HSE06 on r2SCAN+rVV10 geometries gives a PtSSe (Se-Pt-S from the bottom) on HfS2 bilayer with both layers on AbC sites (site order bottom to top, uppercase = anion, coherently strained layers) (remark: not checked against measurements) an E_VBM relative to the top-surface vacuum level, at k = Γ + 0.41(K − Γ) of -6.973 eV, a fraction of the VBM state localized on layer 1 from the bottom of 3 %, a fraction of the VBM state localized on layer 2 from the bottom of 97 %, an energy of the conduction band bottom at M with the top-side vacuum level set to zero of -5.776 eV, a wavefunction weight on layer 1 from the bottom at the conduction band edge Ec of 100 % and a wavefunction weight on layer 2 from the bottom at the conduction band edge Ec of 0.00 %.
rev-vdW-DF2 gives subsurface interstitial F under the Si/Ti-terminated Ti5Si3(0001) surface (2.1 F atoms/nm², most stable site 2.15 to 4.3 Å deep) a maximum displacement of the host atoms of 0.05 Å and a host-lattice distortion energy E_dist of 0.09 eV.
DD-PBE0 on HSE06 geometries gives a vanadium atom occupying an aluminum lattice site in 2H-AlN (charge -1, spin 3/2, about C1 symmetry, nucleus: Al with 4 N at 1.86 to 1.91 Å, 3.03 Å from the atom with the most spin) (remark: the isotropic part lacks core polarization) an isotropic component of the aluminum-27 hyperfine interaction of 4.79 MHz and an axial part b of the aluminum-27 hyperfine interaction (A∥ = A_iso + 2b) of 0.65 MHz.
LDA + Kubo-Greenwood on PBEsol geometries gives randomly placed Ir atoms on Al sites in Al3Sc [Pm-3m] (12.0 per 100 lattice sites, or 16% of the Al sites, atoms at rest, averaged over directions) a residual resistivity ρ0 of 129 micro-ohm cm and a specific residual resistivity of the defects ρ0/c of 11 μΩ cm per % of sites.
HSE06 predicts that a defect pair of a carbon atom occupying an aluminum lattice site and a lanthanum atom occupying an aluminum lattice site in α-Al2O3 (charge +2, spin 1/2, about C1 symmetry, nucleus: Al with 6 O at 1.80 to 1.98 Å, 1.85 Å from the atom with the most spin) (remark: the isotropic part lacks core polarization) has an isotropic component of the aluminum-27 hyperfine interaction of -26.7 MHz and an axial part b of the aluminum-27 hyperfine interaction (A∥ = A_iso + 2b) of -0.59 MHz.
HSE06 ΔSCF on r2SCAN geometries predicts that the O atom (of those within 4 Å) whose 1s level changes most at an O vacancy (charge +2) in amorphous InGaZnO4 generated with a cooling rate of 3 K/ps (remark: not checked against measurements; a learned potential made the glass; some sites aren't minima in HSE06; some sites include a lasting rearrangement of the glass) has a 1σ of the O 1s CLS (N = 38 sites) of 0.40 eV.
LC-ωPBE-D3(BJ)/SMD//B3LYP-D4 predicts that Al–N bond cleavage in Al(OH)2(H2O)-NHAl(OH)2(H2O) (a cluster model of AlN) by HCl in aqueous solution (explicit solvation by 3 extra waters, 1 molar etchant in preassociated form, direct channel, not via an adduct) (remark: this method missed its lab check; includes the metal's uptake of water; the metal may hold too few waters; forms with a further bridge, which can be much lower, were left out) has a G_rel of the reactant complex (RC) at 25 °C, with the infinitely separated reactants set to zero of -42.8 kJ mol⁻¹, a G(TS) − G(separated reactants) at 25 °C for forming Al-Cl and breaking Al-N of 18.9 kJ mol⁻¹ and a free energy of the product complex with respect to the isolated reactants at 25 °C of -77.7 kJ mol⁻¹.
harmonic transition-state theory on optB88-vdW//rev-vdW-DF2 predicts that the reaction Ni(EtCp)2* → Ni(EtCp)* + (EtCp)* on Ni/Si-terminated NiSi(111) precovered with 3.9 CH3 per nm² (1.54 nm² cell) (remark: the same calculation in rev-vdW-DF2 missed its lab check on clean surfaces' barriers; a lower path may have been missed; any barrier to entering the layer is left out; DFT didn't follow the whole path; may be too fast, as any rise to the separated fragments isn't counted) has a log10(reaction probability per collision from the gas) at 300 °C, site blocking by the layer ignored of -3.5.
PBEsol ΔSCF on r2SCAN+rVV10 geometries gives a Cl atom (bonded to Ti of the surface; one of 2 alike) of reacted GaCl3 (split into ClGa (on Ti) and 2 × Cl (on Ti)) on pristine TiN (100) facet (θ = 0.86 nm⁻²) (remark: its lab check passed, but had no case like this; other products may be lower) an EB(Cl 2p3/2) (EF = 0, calibrated to one experimental line) of 198.42 eV.
r2SCAN on r2SCAN+rVV10 geometries gives a surface O atom (bonded to O and 2 Zn; 2.2 Å below the adsorbate-free surface's top heavy atom; one of 2 alike) beside reacted F2 (split into 2 × F (on Zn)) on fluorinated wurtzite ZnO(10-10) with 11.9 F per nm² (θ = 0.75 nm⁻²) (remark: the surface is metastable, as it has a lower form; other products may be lower) an initial-state Bader charge of O (no core hole) of -0.68 e and a CLS_max − CLS_min for O 1s over like atoms (initial state) of 0.24 eV.
r2SCAN ΔSCF on r2SCAN+rVV10 geometries gives a Hf atom (bonded to 4 Cl, and to C of the surface) of intact adsorbed HfCl4 on 4H-SiC slab with a bare (11-20) face (θ = 0.93 nm⁻²) (remark: not checked against measurements; less sure for a transition metal in a compound) an initial-state contribution to the Hf 4f7/2 core-level shift relative to Hf bonded to 4 Cl in gas-phase HfCl4 of 0.25 eV.
HSE06//r2SCAN+rVV10 gives a single Pd adatom on bare β-Si3N4(0001) (remark: the same calculation in r2SCAN+rVV10 missed its lab check on barriers; the surface is metastable, as it has a lower form) a lowest-barrier direction's hop activation energy of 1.990 eV.
r2SCAN+rVV10 gives the reaction Se-Se + H2 → Se-H + H-Se of one molecule with one Se-Se bond in As2Se3 in non-crystalline form (at one 2.37 Å bond picked for a low transition state, with the attacked Se bonded to 1 Se and 1 As, and the leaving Se to 1 Se and 1 As at an angle of 86° to the bond, in the product) (remark: a learned potential made the glass) an interatomic distance between the attacked and leaving selenium atoms of 3.12 Å, a Se–H distance (attacked atom to the molecule's attacking atom) of 1.48 Å, a r(attacking H···transferred H) of 4.50 Å and a d(Se_leaving–H_transferred) of 1.49 Å.
r2SCAN+rVV10//rev-vdW-DF2 predicts that the reaction Ru(acac)2(CO)2* → Ru(acac)2(CO)* + CO* on Ru(10-15) precovered with 1.2 acac per nm² (1.69 nm² cell, acac: acetylacetonate) (remark: the same calculation in rev-vdW-DF2 missed its lab check on clean surfaces' barriers) has a forward activation barrier from the adsorbed reactant of 0.65 eV.
ωB97X-D3(BJ) gives the transition state for the gas-phase ligand-exchange reaction Ti(CH3)Cl3 + Al(C2H5)3 → Ti(C2H5)Cl3 + Al(C2H5)2(CH3) (singlet pathway, elementary step 1 of 2) an absolute frequency of the imaginary mode of 76 cm⁻¹ and a net Hirshfeld charge on the first reactant moiety of 0.05 e.
transition-state theory on PBEsol with r2SCAN+rVV10's prefactor gives a single titanium adatom on molybdenum (110) subjected to 3% in-plane biaxial compression (remark: not checked against measurements) a per-path rate constant for hopping in the lowest-barrier direction at 25 °C of 4.3e+07 s⁻¹, a per-path rate constant for hopping in the lowest-barrier direction at 100 °C of 4.1e+08 s⁻¹, a per-path rate constant for hopping in the lowest-barrier direction at 250 °C of 5.4e+09 s⁻¹ and a per-path rate constant for hopping in the lowest-barrier direction at 400 °C of 2.3e+10 s⁻¹.